Simulation summary

| compound | symmetry | case | functional | remark | result |
|---|---|---|---|---|---|
| NiPbF6 | R-3, rhombohedral | (10-10) slab, 4.5 Å thick layer | HSE06 hybrid DFT | - | ionization potential 9.8 eV |
| SnGe11 | R3, rhombohedral | substitutional As on the Ge site (site 2 of 7), 1/44 substitution | DFT (PBEsol) | - | DOS within ~0.4 eV of EF 0.160 states/eV per atom |
| PdNb2Te6 | - | two-dimensional (2D) nanosheet | r2SCAN meta-GGA | - | DOS within ~0.4 eV of EF 0.299 states/eV per atom |
| SrRu2O6 | P-31m, trigonal | (10-11) slab, 13.5 Å thick layer | r2SCAN meta-GGA | - | average distance from each atom to its closest neighbor 1.936 Å; distance between the top and bottom atomic planes of the slab 12.66 Å; shortest interatomic distance 1.725 Å |
| 4Ha-niobium(IV) selenide | - | substitutional Sn on the Nb site (site 1 of 3), 1/16 substitution | optPBE-vdW | doubtful: the cells may differ in a second way, such as a distortion that only some of them made, so their differences needn't come from the stated change | energy of substitution 3.4 eV |
| Ga6AlP3As4 | Imm2 | neutral Al-on-P antisite (site 3 of 3), 28-atom cell | WC | doubtful | net μ_spin per cell 0.284 Bohr magnetons; max. atomic spin moment ms 0.032 Bohr magnetons |
| Na2SnF6 (sodium hexafluorostannate(IV)) | P-31m, trigonal | substitutional O on the F site, 1/36 substitution | DFT (PBEsol) | - | net μ_spin per cell 1 Bohr magnetons; max. atomic spin moment ms 0.846 Bohr magnetons |
| TiBi2 | I4/mcm, tetragonal | (101) slab, 4.5 Å thick layer | PBEsol+DMFT | - | maximum PM-phase persistent d-shell moment 0.428 Bohr magnetons; instantaneous d-shell moment (maximum over sites) 1.679 Bohr magnetons; quasiparticle mass renormalization 1.332 |
| VNi | - | (110) thin film, roughly 9 Å in thickness, corresponding to a {100} face of the cubic parent | TASK | - | DOS within ~0.2 eV of EF 1.133 states/eV per atom |
| Ti2TaMo3 | - | (110) film, about 9 Å thick, with W for the outermost Ti | r2SCAN meta-GGA | - | theoretical energy gap 0.0 eV |
| ferroelectric lithium metatantalate | - | substitutional Zn on the Ta site, 1/8 substitution | PBEsol+U | - | net μ_spin per cell 3 Bohr magnetons; max. atomic spin moment ms 0.626 Bohr magnetons |
| ScZrP2 | R-3m, rhombohedral | (11-20) slab, 9.2 Å thick layer | HSE06 hybrid DFT | - | DOS within ~0.2 eV of EF 0.243 states/eV per atom |